First-principles data

ZnHfP2 (R3m), at 1 GPa
functional: PET-MAD-S 1.6 (machine-learned potential)
lowest optical phonon frequency at Γ (imaginary shown as negative): 48.09 cm^-1